First-principles data

Calculations on InGaSbP (No. 8) with PBE (remark: doubtful: it includes the strain energy of another functional's geometry) yield a ΔH_mix relative to InGaSb2 (P3m1) and InGaP2 (P3m1) of 6.595 meV atom⁻¹.